First-principles data

Q: What does r2SCAN give for Cu2Ag2AuZn2 [C2/m]?
A: The bulk elastic modulus is 124 GPa.

Q: What does r2SCAN give for RbSmP4O12 [C2/c]?
A: The bulk elastic modulus is 35 GPa.

Task: estimate the r2SCAN result for CaLaPdAg [F-43m].
Answer: bulk elastic modulus 59 GPa

Q: What does r2SCAN+rVV10 give for Y5Sn2Bi2 [Cmce]?
A: The bulk elastic modulus is 62 GPa.

Q: What does r2SCAN give for Sc3CuGa3 [C2/m]?
A: The bulk elastic modulus is 91 GPa.

Q: What does r2SCAN give for La2Ni2Al3 [C2/m]?
A: The bulk elastic modulus is 82 GPa.

Task: estimate the r2SCAN result for α-quartz germania [P3121].
Answer: bulk elastic modulus 42 GPa
Experimentally, it has a bulk modulus of 35 GPa (quartz).

Task: estimate the r2SCAN result for VPd8 [I4/mmm].
Answer: bulk elastic modulus 181 GPa

Q: What does r2SCAN give for SrZnGa2Al [I-4m2]?
A: The bulk elastic modulus is 62 GPa.

Task: estimate the r2SCAN result for MgSiB [R3m].
Answer: bulk elastic modulus 101 GPa

Task: estimate the r2SCAN+rVV10 result for Y4SiSb2 [I-42d].
Answer: bulk elastic modulus 71 GPa

Task: estimate the r2SCAN+rVV10 result for CaIn2Te4 [I422].
Answer: bulk elastic modulus 29 GPa